Computed values

[HSE] KBrO4 (Pnma), (100) surface, ending in O (out of 3 O) over Br, 2 O (out of 3 O), K, O, O, K and 3 O, from the bulk band edges: ionisation energy = 9.89 eV
[HSE] As2BaGa2 (P21/c), (121) surface plane, terminated by Ga over Ga and BaGaAs, from the bulk band edges: ionisation energy = 4.11 eV
[r²SCAN] O8RbV3 (P21/m), (010) surface plane, terminated by VO over O, from the bulk band edges: ionisation energy = 7.92 eV
[HSE] O5Si2Sr (Cmce), (001) surface plane, terminated by Sr over 2 O, from the bulk band edges: ionisation energy = 5.85 eV
[r²SCAN] La3O7Sb (Cmcm), (100) surface plane, terminated by La over 3 O, from the bulk band edges: ionisation energy = 3.04 eV
[r²SCAN] AgAlSSe (I212121), (110) surface plane, terminated by S over AgAl, from the bulk band edges: ionisation energy = 6.15 eV
[r²SCAN+rVV10] silicon ditelluride (Ibam), (010) surface plane, terminated by Te over Si, from the bulk band edges: ionisation energy = 5.22 eV
[HSE] BaFeH8Mg2 (P-3m1), (10-10) surface plane, terminated by MgH2 over 2 H, from the bulk band edges: ionisation energy = 5.29 eV
[r²SCAN] BeHgS2 (Pna21), (110) surface plane, terminated by HgS over HgS, from the bulk band edges: ionisation energy = 6.03 eV
[HSE] BaCuLaSe3 (Pnma), (001) surface plane, terminated by Ba over Se, from the bulk band edges: ionisation energy = 3.41 eV
[HSE] hafnium zirconate (I41md), (101) surface plane, terminated by 2 O over 2 O and Hf3Zr, from the bulk band edges: ionisation energy = 8.23 eV
[r²SCAN] Ba3IrLaO6 (R-3c), (11-20) surface plane, terminated by 2 Ba over 2 O, from the bulk band edges: ionisation energy = 2.08 eV